DFT results

CNC(CH3)NC* dissociation to CNC(CH2)NC* + H* at the (0001) surface of cobalt was studied in r2SCAN+rVV10//rev-vdW-DF2 (remark: not checked against measurements), where its reaction energy (each species adsorbed separately) equals 0.60 eV. An In atom (bonded to 6 O; 2.72 Å from the defect) at an O vacancy holding one H (charge -1; as H on metal; the missing O was bonded to 3 In and 1 Ga; nearest metals In at 2.1 Å, Ga at 2.2 Å, In at 2.5 Å, In at 2.7 Å and In at 3.7 Å) in amorphous In-Ga oxide (In:Ga = 3:1) was studied in HSE06 on r2SCAN geometries (remark: such values missed their lab check, which had only other elements; a learned potential made the glass; it may ionize in a larger cell; metals trap two of the electrons, and in HSE06 such forms are almost never as stable as charge +1), where its quadrupole coupling C_Q of ¹¹⁵In equals 311 MHz. Within DD-r2SCAN, Os on Ga's site in InGaZnO4 in P2/m (with its cations ordered, net spin 2 μB at charge +1 and 3 μB at charge 0) (remark: a lower electronic state was found; such values missed their lab check) is found to have an emission width at 0 K (hole capture at charge 0) of 0.49 eV. Within r2SCAN meta-GGA, complex of one oxygen vacancy and 2 hydrogen atoms near the m-HfO2(001)/a-SiO2 interface (0.5 Å into the monoclinic HfO2 from interface 2) (remark: one site in one model; shallow levels aren't counted; the passivant doesn't stay bonded at the defect; a nearby site is lower; a lower state of another sort isn't counted; includes a wider rearrangement of the stack) is found to have a stable charge with the Fermi level at the VBM of monoclinic HfO2 of 4 e and a stable charge with the Fermi level at the CBM of monoclinic HfO2 of 0.00 e. The band of the symmetric N-H stretch of weakly hydrogen-bonded NH2 bonded to Al (6 modes per cell) at the reacting site before the step N-H* + HfCl4 → N-HfCl3* + HCl on AlN(10-10) fully covered with Al–NH2 and N–H groups (one adsorbate per top-layer Al or N) (0.9 nm² cell) was studied in rev-vdW-DF2, where its harmonic wavenumber (intensity-weighted mean) equals 3328 cm-1. Mg on Ti's site in rutile TiO2 in P42/mnm was studied in HSE06 hybrid DFT, where its distance from the Mg atom to its nearest neighbour, O (charge 0) equals 1.93 Å, its displacement of the Mg atom from the lattice site (charge 0) equals 0.23 Å, its distance from the Mg atom to its nearest neighbour, O (charge -2) equals 2.06 Å and its displacement of the Mg atom from the lattice site (charge -2) equals 0.00 Å. gaseous Zr(CF3)Cl3 (name: trichloro(trifluoromethyl)zirconium) was studied in ωB97M-V//ωB97X-D3(BJ), where its root-mean-square radius of the orbital emptied by vertical ionization equals 1.6 Å. Within LAK + Boltzmann transport with a constant relaxation time, 1T-titanium(IV) selenide (r2SCAN structure) (remark: the same calculation in r2SCAN missed its lab check on Hall coefficients for a constant mean free path; without dispersion, so weakly bound layers or chains may lie too far apart; it has a gap, or nearly one, in some functional, so may be no metal; the lattice has imaginary phonons at 295 K in one or more functionals; the mean Hall coefficient's sign depends on the scattering that is assumed; so anisotropic that a polycrystal's value can lie far from the mean) is found to have an ordinary weak-field Hall coefficient at 295 K (negative if electron-like) (field along a) of -47.3 ×10⁻¹⁰ m³/C, an ordinary weak-field Hall coefficient at 295 K (negative if electron-like) (field along c) of 266 ×10⁻¹⁰ m³/C and an ordinary weak-field Hall coefficient at 295 K (negative if electron-like) (averaged over directions) of 57.1 ×10⁻¹⁰ m³/C. The Ti–vacancy complex (Ti_Si–Va_N) in beta-trisilicon tetranitride in P6_3/m (charge -3, spin 1, on the N site with 3 Si at a mean 1.74 Å, about Cs symmetry, nucleus: Si with 4 N at 1.65 to 1.76 Å, 3.31 Å from the atom with the most spin, mean of 2 alike) was studied in PBEsol on HSE06 geometries (remark: the ground state is unsure; the isotropic part lacks core polarization), where its isotropic ²⁹Si hyperfine coupling a equals -27.2 MHz and its axial ²⁹Si hyperfine coupling b (A∥ = a + 2b) equals -1.01 MHz. the gas-phase dissociation GaH(NMe2)⁻ → GaH + NMe2⁻ was studied in ωB97M-V//ωB97X-D3(BJ) (remark: not checked against measurements), where its dissociation energy at 0 K equals 2.43 eV. the reaction RuBr(CO)2(g) + e⁻ → Ru(CO)2⁺(g) + Br(g) + 2e⁻ was studied in PBE0-D3(BJ)//ωB97X-D3(BJ) (remark: not checked against measurements), where its thermochemical threshold energy at 0 K equals 10.96 eV. Within ωB97M-V/C-PCM//B3LYP-D4, the aqueous cleavage of the Si-N bond of Si(NH2)3-NHSiH3 (a cluster model of silicon nitride) by water (helped by H2PO4⁻) (3 further explicit waters, etchant at 1 mol/L, associative path) (remark: this method missed its lab check; the change with temperature is unreliable; another path, with a much lower barrier, may be taken instead; ωB97M-V's Si-N barriers are far below those from measured etch rates) is found to have a log10 of the Eyring rate per bond in s⁻¹ (80 °C, 1 mol/L of etchant) of 3.1 and a log10 of the Eyring rate per bond in s⁻¹ (160 °C, 1 mol/L of etchant) of 3.2. Within r2SCAN+rVV10, w-AlN:B with B at 25% of cation sites, located in every other (0001) cation plane (stress-free, Al36B12N48 cell) is found to have a longitudinal sound speed along c at open circuit of 11.80 km/s. An O atom (bonded to 1 In, 1 Ga and 1 Zn at 1.83 to 2.04 Å) in amorphous In-Ga-Zn oxide (In:Ga:Zn = 1:3:2) (defect-free, quenched sample 5) was studied in HSE06 on r2SCAN geometries (remark: such values missed their lab check; a learned potential made the glass), where its quadrupole coupling C_Q of ¹⁷O equals -4.85 MHz. Within HSE06 (partly with r2SCAN force constants) + T-matrix and Boltzmann transport, a substitutional C impurity at the Ga site in corundum-type gallium sesquioxide (charge +1, C relaxed off the site, no free-carrier scattering, 1e20 defects/cm³) (remark: the same calculation in r2SCAN missed its lab check on dopants that give free carriers) is found to have a mean phonon-defect scattering rate from the mass change alone (1.5 THz) of 0.16 ns⁻¹, a mean phonon-defect scattering rate from the mass change alone (2 THz) of 0.49 ns⁻¹, a mean phonon-defect scattering rate from the mass change alone (3 THz) of 2.6 ns⁻¹, a mean phonon-defect scattering rate from the mass change alone (4 THz) of 11 ns⁻¹, a mean phonon-defect scattering rate from the mass change alone (6 THz) of 48 ns⁻¹ and a mean phonon-defect scattering rate from the mass change alone (8 THz) of 56 ns⁻¹. Within RPBE, one Ir atom adsorbed on the Ta(110) slab with an applied equibiaxial tensile strain of 3% (remark: not checked against measurements) is found to have a hopping diffusion barrier in the easiest direction of 0.784 eV. A C atom (in a molecule with no bond to the surface; bonded to 2 H, O and C) of intact adsorbed EtOH on OH-terminated amorphous SiO2 (4.1 OH nm⁻²) (coverage 0.69 per nm²) was studied in r2SCAN ΔSCF on r2SCAN+rVV10 geometries (remark: not checked against measurements; one small patch, and a learned potential made the glass; the surface is metastable, as it has a lower form), where its core-level C 1s binding-energy shift (relative to C bonded to 2 H, O and C in gaseous EtOH) equals -0.19 eV, its initial-state part of the C 1s shift (relative to C bonded to 2 H, O and C in gaseous EtOH) equals 0.62 eV and its final-state (screening) part of the C 1s shift (relative to C bonded to 2 H, O and C in gaseous EtOH) equals -0.81 eV. Within r2SCAN+rVV10, wurtzite Zn0.67Mg0.33O with Al on 4.17% of the cation sites and compensating vacancies on 2.08% of the cation sites (stress-free, one quasi-random Zn29Mg16Al2O48 cell, single domain) is found to have a clamped-ion piezoelectric constant e33 of -0.45 C/m², an internal-strain part of the piezoelectric constant e33 of 1.94 C/m² and a clamped-ion elastic constant C33 of 294 GPa. Within HSE06 hybrid DFT, Zr-doped o-HfO2 (Pca2₁) at 25% of the cation sites, with the dopants layered in successive adjacent cation planes perpendicular to a (stress-free, Hf24Zr8O64 cell) is found to have a computed band gap (counting any defect levels) of 5.86 eV. Within PBE0-D3(BJ), the gas-phase reaction TaF4(NEtMe) → TaF3(NEtMe) + F is found to have a Ta-F distance to the leaving ligand in the reactant of 1.888 Å, a total Wiberg-Mayer bond order to the leaving ligand of 0.77, a relaxed force constant of the bond that breaks of 398 N/m, a Bader charge on the leaving ligand in the reactant of -0.69 e and an electronic dissociation energy to unrelaxed fragments of 667 kJ/mol. the oxygen–iron neutral-atom pair in isolation (lowest electronic state found) was studied in scalar-relativistic r2SCAN, where its highest occupied orbital energy (0.125 Å apart) equals -6.18 eV, its highest occupied orbital energy (0.15 Å apart) equals -6.27 eV, its highest occupied orbital energy (0.2 Å apart) equals -5.30 eV, its highest occupied orbital energy (0.25 Å apart) equals -5.22 eV, its highest occupied orbital energy (0.3 Å apart) equals -5.48 eV and its highest occupied orbital energy (0.35 Å apart) equals -5.76 eV. Within binary-encounter-Bethe (BEB) theory on Hartree-Fock orbitals with an ωB97M-V threshold, gaseous InFI (name: fluoroiodoindium) (remark: not checked against measurements) is found to have a total electron-impact ionization cross section at 10 eV of 0.130 Å², a total electron-impact ionization cross section at 12 eV of 0.876 Å², a total electron-impact ionization cross section at 15 eV of 2.39 Å², a total electron-impact ionization cross section at 20 eV of 4.59 Å², a total electron-impact ionization cross section at 30 eV of 7.18 Å² and a total electron-impact ionization cross section at 50 eV of 9.23 Å². Within transition-state theory on r2SCAN+rVV10, an adsorbed W monomer on graphene (remark: this method missed its lab check on barriers; functionals disagree on its spin; only a scale, as the barrier is under 3 kT) is found to have a rate per path of hopping in the easiest direction (25 °C) of 5.1e+11 s⁻¹, a rate per path of hopping in the easiest direction (100 °C) of 5.4e+11 s⁻¹, a rate per path of hopping in the easiest direction (250 °C) of 5.7e+11 s⁻¹ and a rate per path of hopping in the easiest direction (400 °C) of 5.9e+11 s⁻¹. the gas-phase dissociative electron attachment e⁻ + AlMe2(SiMe3) → AlMe2⁻ + SiMe3 was studied in CCSD(T)//ωB97X-D3(BJ) (remark: not checked against measurements), where its thermochemical threshold energy at 0 K equals 2.01 eV. the ionizing electron–Mo(CO)4(PH3) collision producing Mo(CO)3(PH3) + CO⁺ + 2e in the gas phase was studied in r2SCAN-D4//ωB97X-D3(BJ) (remark: not checked against measurements), where its thermochemical threshold energy at 0 K equals 15.62 eV. Within HSE06 hybrid DFT, a Ti interstitial in alpha-aluminum(III) oxide (remark: a lower state may be missing; the guest may have taken a host atom's site; a further charge may be stable; this method missed its lab check) is found to have a highest stable charge of 4 e. Hf3P2 in Pnma (r2SCAN structure, axes b < c < a) was studied in DFT (PBEsol), where its ballistic conductance per area (across the (111) plane) equals 0.264 ×10¹⁵ S/m². The removal of one surface atom as HfF4(g) on rearranged, initially bare monoclinic HfO2(001) surface in which 8.5 O atoms per nm² have each been replaced by 2 F (1.05 nm² cell) was studied in RPBE//r2SCAN+rVV10 (remark: not checked against measurements; a rebuilt layer, which a real surface needn't reach; an upper bound), where its removal energy (at the easiest site found, with any ligands taken from the surface) equals 0.46 eV. BiCuCa in P6_3/mmc (r2SCAN structure) was studied in r2SCAN with spin–orbit coupling (remark: without dispersion, so weakly bound layers or chains may lie too far apart; its Fermi surface is small, so slight doping could change this greatly; it has a gap, or nearly one, in some functional, so may be no metal), where its product ρλ of resistivity and mean free path (constant mean free path, along a) equals 180 ×10⁻¹⁶ Ω m², its product ρλ of resistivity and mean free path (constant mean free path, along c) equals 816 ×10⁻¹⁶ Ω m² and its product ρλ of resistivity and mean free path (constant mean free path, from the conductivity's mean over directions) equals 243 ×10⁻¹⁶ Ω m². Within r2SCAN meta-GGA, amorphous Ru50Ta50 with one Ta atom replaced by Rh (mean over sites) (remark: this method missed its lab check; a learned potential made the glass; only 2 sites gave a value; sites were chosen for an easy hop of the host's atom) is found to have an activation energy of the vacancy hop relative to Ta's own (barrier difference less binding) of 0.58 eV. Si-terminated PtSi(011) with adsorbed cyclo[CCH2CCHCHCHCHCH] (axes b < a < c) was studied in rev-vdW-DF2 (remark: this method missed its lab check), where its formation energy (against CH4(g) and H2(g)) equals 8.97 eV. the first intermediate in the aqueous cleavage of the Si-O bond of SiF3-OSO2OH (a cluster model of SiO2 in sulfuric acid) by acid hydrolysis with H3O⁺ (3 further explicit waters, etchant at 1 mol/L, associative path; at this point: adduct) was studied in ωB97M-V/SMD//B3LYP-D4, where its Si-O Wiberg bond order (bond to the leaving group) equals 0.67, its intrinsic atomic orbital charge on the central Si equals 2.06 e and its intrinsic atomic orbital charge on the leaving O equals -0.95 e.